Calculated properties

[HSE06 hybrid DFT] SmZrF7 (space group P2_1/c) (remark: 4f levels left out): calculated band gap = 8.6 eV
[r2SCAN meta-GGA] Hf7SiO16 (space group P1): calculated band gap = 5.0 eV